Simulation summary

At the WC level, Ir4B in R-3m (at the lattice parameters of Pt4B) shows a density of electronic states g(E) within roughly 0.2 eV on either side of the Fermi level of 1.000 states/eV per atom.